First-principles data

| Compound | Space group | Functional | Remark | Result |
|---|---|---|---|---|
| TiZrGe | I4/mmm, tetragonal | SevenNet-l3i5 (machine-learned potential) | - | polycrystalline shear modulus in the Voigt-Reuss-Hill approximation 46.47 GPa; isotropic Young's modulus in the Voigt–Reuss–Hill (VRH) scheme 123.8 GPa; elastic tensor component C11 162.2 GPa; elastic tensor component C12 105.8 GPa; elastic tensor component C13 92.15 GPa; elastic tensor component C33 200.8 GPa |
| GaCu2La | R-3m, rhombohedral | MACE-MPA-0 (machine-learned potential) | - | polycrystalline shear modulus in the Voigt-Reuss-Hill approximation 29.28 GPa; isotropic Young's modulus in the Voigt–Reuss–Hill (VRH) scheme 76.30 GPa; elastic tensor component C11 129.1 GPa; elastic tensor component C12 51.41 GPa; elastic tensor component C13 39.77 GPa; elastic tensor component C33 80.37 GPa |
| Zn2CuTa | P4mm, tetragonal | PET-OMat-S (machine-learned potential) | - | polycrystalline shear modulus in the Voigt-Reuss-Hill approximation 56.76 GPa; isotropic Young's modulus in the Voigt–Reuss–Hill (VRH) scheme 147.1 GPa; elastic tensor component C11 187.1 GPa; elastic tensor component C12 89.40 GPa; elastic tensor component C13 97.23 GPa; elastic tensor component C33 145.5 GPa |
| AgCrSe4 | P2/m, monoclinic | MACE-MPA-0 (machine-learned potential) | - | polycrystalline shear modulus in the Voigt-Reuss-Hill approximation 18.65 GPa; isotropic Young's modulus in the Voigt–Reuss–Hill (VRH) scheme 46.73 GPa; maximum zone-centre vibrational frequency of the computational cell 213.7 1/cm; polycrystalline Poisson's ratio ν (Hill average) 0.253; aggregate compressional wave velocity VP 3.189 km/s; transverse elastic wave velocity in the polycrystal 1.833 km/s |
| PbK2Br4 | C2/m, monoclinic | PET-MAD-S 1.6 (machine-learned potential) | - | polycrystalline shear modulus in the Voigt-Reuss-Hill approximation 7.90 GPa; isotropic Young's modulus in the Voigt–Reuss–Hill (VRH) scheme 20.17 GPa; polycrystalline Poisson's ratio ν (Hill average) 0.276; aggregate compressional wave velocity VP 2.545 km/s; transverse elastic wave velocity in the polycrystal 1.415 km/s; θD from the mean sound velocity 141.6 K |
| AlPt2Sc3 | Immm, orthorhombic | MACE-MPA-0 (machine-learned potential) | - | polycrystalline shear modulus in the Voigt-Reuss-Hill approximation 39.58 GPa; isotropic Young's modulus in the Voigt–Reuss–Hill (VRH) scheme 105.7 GPa; polycrystalline Poisson's ratio ν (Hill average) 0.336; aggregate compressional wave velocity VP 4.484 km/s; transverse elastic wave velocity in the polycrystal 2.230 km/s; θD from the mean sound velocity 278.2 K |
| HgCd3Zn2O6 | P1, triclinic | MACE-MPA-0+D3(BJ) (machine-learned potential) | - | polycrystalline shear modulus in the Voigt-Reuss-Hill approximation 19.44 GPa; isotropic Young's modulus in the Voigt–Reuss–Hill (VRH) scheme 55.01 GPa; maximum zone-centre vibrational frequency of the computational cell 491.6 1/cm; alloy formation enthalpy from the Cc parent compounds ZnCd2O3 and ZnHg2O3 0.921 meV per atom; polycrystalline Poisson's ratio ν (Hill average) 0.415; aggregate compressional wave velocity VP 4.369 km/s |
| AuCs5O2S | P4/mmm, tetragonal | SevenNet-l3i5 (machine-learned potential) | - | polycrystalline shear modulus in the Voigt-Reuss-Hill approximation 6.12 GPa; isotropic Young's modulus in the Voigt–Reuss–Hill (VRH) scheme 16.63 GPa; elastic tensor component C11 30.94 GPa; elastic tensor component C12 7.55 GPa; elastic tensor component C13 13.53 GPa; elastic tensor component C33 56.51 GPa |
| CaCdLaAg | P4mm | PET-OMat-S (machine-learned potential) | - | polycrystalline shear modulus in the Voigt-Reuss-Hill approximation 17.64 GPa; isotropic Young's modulus in the Voigt–Reuss–Hill (VRH) scheme 45.60 GPa; elastic tensor component C11 50.70 GPa; elastic tensor component C12 28.69 GPa; elastic tensor component C13 28.63 GPa; elastic tensor component C33 56.22 GPa |
| GaAl3La4O12 | P-1, triclinic | SevenNet-0 (machine-learned potential) | doubtful: the cell is unstable against strain in DFT | polycrystalline shear modulus in the Voigt-Reuss-Hill approximation 84.21 GPa; isotropic Young's modulus in the Voigt–Reuss–Hill (VRH) scheme 215.7 GPa; polycrystalline Poisson's ratio ν (Hill average) 0.281; aggregate compressional wave velocity VP 6.499 km/s; transverse elastic wave velocity in the polycrystal 3.588 km/s; θD from the mean sound velocity 528.9 K |
| Al2InSb3 | Imm2, orthorhombic | PET-OMAD-S (machine-learned potential) | - | polycrystalline shear modulus in the Voigt-Reuss-Hill approximation 24.29 GPa; isotropic Young's modulus in the Voigt–Reuss–Hill (VRH) scheme 61.85 GPa; polycrystalline Poisson's ratio ν (Hill average) 0.273; Vickers hardness (empirical model) 3.668 GPa; aggregate compressional wave velocity VP 4.026 km/s; transverse elastic wave velocity in the polycrystal 2.249 km/s |
| AuTa4 | Fmmm, orthorhombic | PET-OMAD-S (machine-learned potential) | - | polycrystalline shear modulus in the Voigt-Reuss-Hill approximation 46.05 GPa; isotropic Young's modulus in the Voigt–Reuss–Hill (VRH) scheme 127.7 GPa; polycrystalline Poisson's ratio ν (Hill average) 0.386; aggregate compressional wave velocity VP 3.759 km/s; transverse elastic wave velocity in the polycrystal 1.620 km/s; θD from the mean sound velocity 210.2 K |
| YRb2CsI6 | R3, rhombohedral | SOGGA | - | polycrystalline shear modulus in the Voigt-Reuss-Hill approximation 2.64 GPa; isotropic Young's modulus in the Voigt–Reuss–Hill (VRH) scheme 7.22 GPa; elastic tensor component C11 15.23 GPa; elastic tensor component C12 10.56 GPa; elastic tensor component C13 7.50 GPa |
| AlScSi | I4_1md, tetragonal | SevenNet-l3i5 (machine-learned potential) | - | polycrystalline shear modulus in the Voigt-Reuss-Hill approximation 31.62 GPa; isotropic Young's modulus in the Voigt–Reuss–Hill (VRH) scheme 85.34 GPa; elastic tensor component C11 126.2 GPa; elastic tensor component C12 74.40 GPa; elastic tensor component C13 77.06 GPa; elastic tensor component C33 143.4 GPa |
| In4TeSe2S | Pm, monoclinic | rVV10 | - | polycrystalline shear modulus in the Voigt-Reuss-Hill approximation 12.59 GPa; isotropic Young's modulus in the Voigt–Reuss–Hill (VRH) scheme 32.50 GPa; polycrystalline Poisson's ratio ν (Hill average) 0.291 |
| SnGa2ZnN4 | I-4, tetragonal | MACE-MPA-0+D3(BJ) (machine-learned potential) | - | polycrystalline shear modulus in the Voigt-Reuss-Hill approximation 79.61 GPa; isotropic Young's modulus in the Voigt–Reuss–Hill (VRH) scheme 204.0 GPa; elastic tensor component C11 213.9 GPa; elastic tensor component C12 128.0 GPa; elastic tensor component C13 126.7 GPa; elastic tensor component C33 209.3 GPa |
| AgCuZr4 | P4/mmm, tetragonal | MACE-MPA-0 (machine-learned potential) | - | polycrystalline shear modulus in the Voigt-Reuss-Hill approximation 38.24 GPa; isotropic Young's modulus in the Voigt–Reuss–Hill (VRH) scheme 102.2 GPa; elastic tensor component C11 157.9 GPa; elastic tensor component C12 63.26 GPa; elastic tensor component C13 93.87 GPa; elastic tensor component C33 120.8 GPa |
| Ca2C4N4SeS3 | P1, triclinic | MACE-MPA-0+D3(BJ) (machine-learned potential) | - | polycrystalline shear modulus in the Voigt-Reuss-Hill approximation 12.34 GPa; isotropic Young's modulus in the Voigt–Reuss–Hill (VRH) scheme 32.25 GPa; maximum zone-centre vibrational frequency of the computational cell 2070 1/cm; polycrystalline Poisson's ratio ν (Hill average) 0.306; aggregate compressional wave velocity VP 4.301 km/s; transverse elastic wave velocity in the polycrystal 2.273 km/s |
| HgAgFrS2 | I-4m2, tetragonal | PET-MAD-S 1.6+D3(BJ) (machine-learned potential) | - | polycrystalline shear modulus in the Voigt-Reuss-Hill approximation 16.16 GPa; isotropic Young's modulus in the Voigt–Reuss–Hill (VRH) scheme 41.43 GPa; elastic tensor component C11 58.83 GPa; elastic tensor component C12 12.17 GPa; elastic tensor component C13 22.03 GPa; elastic tensor component C33 54.99 GPa |
| SnV6Ge | Pm-3, cubic | PET-OMat-S (machine-learned potential) | - | polycrystalline shear modulus in the Voigt-Reuss-Hill approximation 37.31 GPa; isotropic Young's modulus in the Voigt–Reuss–Hill (VRH) scheme 103.4 GPa; maximum zone-centre vibrational frequency of the computational cell 258.9 1/cm; alloy formation enthalpy from the Pm-3n parent compounds V3Sn and V3Ge 17.47 meV per atom; polycrystalline Poisson's ratio ν (Hill average) 0.386; aggregate compressional wave velocity VP 5.307 km/s |
| Ga5N3O3 | Pmm2, orthorhombic | MACE-MPA-0 (machine-learned potential) | - | polycrystalline shear modulus in the Voigt-Reuss-Hill approximation 42.11 GPa; isotropic Young's modulus in the Voigt–Reuss–Hill (VRH) scheme 110.2 GPa; maximum zone-centre vibrational frequency of the computational cell 779.2 1/cm; polycrystalline Poisson's ratio ν (Hill average) 0.309; aggregate compressional wave velocity VP 5.428 km/s; transverse elastic wave velocity in the polycrystal 2.853 km/s |
| GaHgSbTe | R3m, rhombohedral | DFT (PBEsol) | - | polycrystalline shear modulus in the Voigt-Reuss-Hill approximation 21.07 GPa; isotropic Young's modulus in the Voigt–Reuss–Hill (VRH) scheme 54.83 GPa; elastic tensor component C11 74.22 GPa; elastic tensor component C12 29.44 GPa; elastic tensor component C13 29.01 GPa; elastic tensor component C33 91.78 GPa |
| BiBa | C2/m, monoclinic | PET-OMAD-S (machine-learned potential) | - | polycrystalline shear modulus in the Voigt-Reuss-Hill approximation 10.29 GPa; isotropic Young's modulus in the Voigt–Reuss–Hill (VRH) scheme 27.23 GPa; polycrystalline Poisson's ratio ν (Hill average) 0.322; aggregate compressional wave velocity VP 2.353 km/s; transverse elastic wave velocity in the polycrystal 1.205 km/s; θD from the mean sound velocity 117.0 K |
| GaIn2AsSb2 | I-4m2, tetragonal | DFT-LDA | - | polycrystalline shear modulus in the Voigt-Reuss-Hill approximation 27.31 GPa; isotropic Young's modulus in the Voigt–Reuss–Hill (VRH) scheme 69.94 GPa; elastic tensor component C11 93.97 GPa; elastic tensor component C12 24.41 GPa; elastic tensor component C13 40.61 GPa; elastic tensor component C33 78.90 GPa |